{"compound": "non-crystalline InGaZnO₄", "system": "Ga atom (bonded to 4 O; 2.93 Å from the defect) at interstitial H (charge +1; as a hydroxyl; nearest metals Ga at 2.4 Å, Zn at 2.5 Å, Zn at 2.7 Å, Zn at 2.8 Å and Ga at 2.9 Å)", "method": "LAK on r2SCAN geometries", "remark": "such values missed their lab check; a learned potential made the glass; includes a lasting rearrangement of the glass; the sign means little, as η is near 1", "⁷¹Ga NMR quadrupolar coupling parameter C_Q [MHz]": -11.3}